Computed values

| crystal | space group | case | theory | remark | result |
|---|---|---|---|---|---|
| Mo2Ru5Co | Amm2 | -1% biaxial strain in the (010) plane | MACE-MPA-0 (machine-learned potential) | - | strain energy 4.994 meV atom⁻¹; average in-plane stress (tensile positive) -5.785 GPa |
| Li3Zn | Fm-3m | on the lattice of Li3Au | PET-OMat-S (machine-learned potential) | - | lowest Γ-point phonon frequency excluding acoustic modes (imaginary reported as negative) 186.3 cm^-1 |
| Pt3IrGe2Si2 | Pm | - | SCAN | - | electronic density of states near the Fermi level (within about 0.2 eV) 0.228 states/eV per atom |
| CaSrTi2O6 | Amm2 | - | rigid-ion Morse (force field) | doubtful | volume per atom 12 Å³ per atom |
| ThFe4Al8 | I4/mmm | - | DFT (PBEsol) | - | bulk modulus K 136 GPa |
| LuGa3O6 | Cm | +2.4% (010) biaxial strain | DFT (PBE) | - | unit-cell edge length a 13.14 Å; lattice constant b 3.166 Å; c 6.172 Å; mass per unit volume 6.369 g/cm3; average nearest-neighbour interatomic distance 1.926 Å; min. Lu–1NN distance 2.139 Å |
| AuAg3 | Cmmm | - | DFT (PBE) | without LO-TO splitting | ω_max(Γ) 156 cm^-1 |
| Li2CoCuO4 | I-4m2 | - | DFT (PBEsol) | - | magnetization M 0.1 μ_B/atom |
| Cd4HgSe2Te3 | Imm2 | +0.5% (100) biaxial strain | DFT (PBE) | - | volume per atom 34 Å³ per atom |
| SnSi7C8 | P3m1 | +1.6% biaxial strain in the (0001) plane, other dimensions held | GFN1-xTB (tight binding) | - | calculated minimum direct band gap 2.632 eV |
| In3GaN2As2 | R3m | - | DFT (PBE) | - | electronic density of states near the Fermi level (within about 0.4 eV) 0.135 states/eV per atom |
| Li2PdIn | F-43m | +2% uniaxial strain along [111], other dimensions held | DFT (PBE) | - | DOS at the Fermi level 0.389 states/eV per atom; average Fermi velocity 8.590 10⁵ m/s; strain energy 1.832 meV atom⁻¹; uniaxial stress (+ tensile, − compressive) 2.051 GPa |